compound	system	method	remark	result
(101) surface of α-cristobalite SiO2 with a single-silanol density of 4.9 nm⁻²	C atom (in C5H13OSi; bonded to 3 H and C; one of 2 alike) of the adsorbed product of the step O-SiMe2(NMe2)* + iPrOH → O-SiMe2(OiPr)* + HNMe2 (earlier: SiMe2(NMe2)2 binds at O-H and loses NMe2 as HNMe2), adsorbed at an areal density of 0.61/nm²	PBEsol ΔSCF on r2SCAN+rVV10 geometries	not checked against measurements; the product may have lower forms	core-level C 1s binding-energy shift relative to C bonded to 3 H and C in gaseous iPrOH, a mean over 2 such atoms -0.19 eV
monoclinic HfO2(-111) hydroxylated to 2.3 bridged and 2.3 terminal OH groups/nm²	C atom (in C10H14IrO4; bonded to H and 2 C; one of 2 alike) of the adsorbed product of the step O-H* + Ir(acac)3 → O-Ir(acac)2* + Hacac, adsorbed at an areal density of 0.76/nm²	HSE06 ΔSCF on r2SCAN+rVV10 geometries	not checked against measurements; the product may have lower forms	core-level C 1s binding-energy shift (relative to C bonded to H and 2 C in gaseous Ir(acac)3) 0.17 eV